crystal; system; functional; remark; electron affinity (from the bulk band edge, polarization's positive face) [eV]; electron affinity (from the bulk band edge, polarization's negative face) [eV]
Pca2_1 HfO2 (111) slab in vacuum (2 cation layers); without surface passivation, polar axis along [001]; r2SCAN+rVV10; "not checked against measurements; the k-mesh can miss a band edge"; 1.94; 2.76